[DFT (PBEsol)] Mg2ScAl3O8 in Cm (remark: doubtful): hole effective mass (harmonic mean over directions) = 1.650 m0